Simulation summary

AlB2P3(11-20) surface (P3m1, no. 156), film 3.4 angstroms in thickness
functional: HSEsol
VBM depth below vacuum: 6.17 eV

In3NP2 (P3m1), (11-20) surface, 7.9 Å film
functional: HSE06+D3(BJ)
VBM depth below vacuum: 5.72 eV

BAlNP(11-20) surface (R3m, no. 160), film 6.3 angstroms in thickness
functional: HSE06@PBE
VBM depth below vacuum: 5.74 eV

ZrSnS4 (P2/m, no. 10), 2D sheet, 5-layer stack
functional: LAK
VBM depth below vacuum: 6.94 eV

tungsten(IV) sulfide, neutral S vacancy in a sheet, +1.2% in-plane biaxial strain, 36-atom supercell
functional: r2SCAN
VBM depth below vacuum: 5.81 eV

GeSiO4(010) surface (P21/c, no. 14), film 4.3 angstroms in thickness
functional: PBE
VBM depth below vacuum: 8.78 eV

ScAl3O6(10-10) surface (P-3m1, no. 164), film 10.9 angstroms in thickness
functional: HSE06
VBM depth below vacuum: 7.30 eV

AlGa2PAs2(100) surface (Imm2, no. 44), film 6.0 angstroms in thickness
functional: HSE06@PBE
VBM depth below vacuum: 5.65 eV

rocksalt strontium monosulfide(001) surface, film 12.0 angstroms in thickness
functional: HSE06@PBE
VBM depth below vacuum: 5.25 eV

alpha-cristobalite silicon(IV) oxide(100) surface, film 7.6 angstroms in thickness
functional: MS2
VBM depth below vacuum: 8.09 eV
experiment: SiO2 (amorphous): ionisation energy = 9.4 eV

InSbSeTe2 (R3m), sheet, 1 layer
functional: HSE06
remark: doubtful
VBM depth below vacuum: 4.79 eV

CdHg2Te3, (010) thin film, film thickness ~14 Å, {110}-oriented with respect to the parent cubic axes
functional: PBEsol
VBM depth below vacuum: 5.04 eV